Within DFT-HSE06, Cs6Br5Cl (space group C2/m) is found to have a computed minimum direct energy gap of 5.61 eV, a computed band gap in the presence of spin-orbit coupling of 5.44 eV and a computed Eg^dir (with SOC) of 5.44 eV. BaAu3In2 (space group Cmcm) was studied in DFT-r2SCAN, where its electronic density of states at the Fermi level N(EF) equals 0.48 per eV per atom. Within DFT-r2SCAN, BeSiAsP (space group I212121) is found to have a rate of change of the band gap with pressure of -30.0 meV/GPa, a computed V(dE_g/dV) of 2.74 eV, a computed direct band gap deformation potential ∂Eg,dir/∂ln V of 2.53 eV and a bulk modulus (K) of 91.4 GPa. Within DFT-r2SCAN, SrCaAg2F6 (space group P21/c) is found to have a CBM effective mass of 0.56 m_e. Within r2SCAN+rVV10, Na3Ca2YbBiSb2 (space group Amm2) is found to have an electron mass parallel to the a-axis of 0.22 m_e, a me*[010] of 0.38 m_e and an electron effective mass along [001] of 0.40 m_e. Co3Sn2S2 (space group R-3m) was studied in DFT-r2SCAN, where its ε2 at 3 eV excluding the intraband (Drude) term equals 14 and its ε2 at 5 eV excluding the intraband (Drude) term equals 9.8. K3CeBi2S6 (space group C2/m) was studied in r2SCAN+rVV10, where its V/N equals 27.2 Å^3/atom. LiAcMn2H8 (space group R-3) was studied in DFT-r2SCAN, where its magnetic moment per atom equals 0.00 μ_B/atom.